Within r2SCAN+rVV10, the band of the Si-O stretch of OH bonded to Si (mixed with the bend of OH bonded to Si; motion of the slab's own bonds; 2 modes per cell) at the reacting site before the step Mo(CO)6 → Mo(CO)5* + CO on (101) surface of α-cristobalite SiO₂ with 4.9 Q³ silanols/nm² (1.6 nm² surface cell) is found to have a mean length of the bonds involved in the stretch of 1.630 angstrom, a Cartesian harmonic force constant k coupling the two atoms along their bond of 26.2 eV/Å² and a contrib. of named motion to band of 57 %.
Within DFT (PBEsol), the band of the Ge-H stretch of GeH bonded to B, Ge and two Si (one mode per cell) at the reacting site after the step BH3(g) → BH2* + H* (at the two atoms of one dimer (bare Ge and bare Ge)) on clean Si(001)-(2×1) surface (2.4 nm² surface cell) (remark: the product may have lower forms) is found to have a mean length of the bonds involved in the stretch of 1.560 angstrom.